First-principles data

At the transition-state theory on rev-vdW-DF2//r2SCAN+rVV10 level, the reaction [C2H3O2]* + Hf(MeCp)2Me(OMe) → Me* + [C2H3O2]Hf(MeCp)2(OMe)* (Hf(MeCp)2Me(OMe) = methoxo(methyl)bis(methylcyclopentadienyl)hafnium) at a full inhibitor layer of acetic acid (bound by AcOH → C2H3O2* + ½ H2; 6.7 per nm²), less one molecule per cell, on clean Cu(111) (A = 1.48 nm², P = 10 Pa) (remark: not checked against measurements; an unconfirmed saddle; with estimated vibrations) shows an Arrhenius activation energy of the surface reaction starting from the adsorbed state at 250 °C of 1.36 eV, a log10 of the first-order rate constant for reaction of the adsorbed species, in s⁻¹, at 250 °C of -1.6, a log10 of the backward rate constant (s⁻¹) at 250 °C of -4.3 and a base-10 logarithm of the reactive sticking coefficient, 250 °C of -15.8.